At the DD-PBE0 on HSE06 geometries level, the As-vacancy pair (As(N)–V(N)) in wurtzite GaN (space group P63mc) (charge 0, spin 1/2, about Cs symmetry, nucleus: Ga with 3 N at 1.94 to 1.99 Å, with the most spin, mean of 2 alike) shows a nuclear quadrupole coupling constant (NQCC) of gallium-69 of 27.5 MHz and an integrated spin magnetization in the atom's Voronoi volume of 0.168 electrons.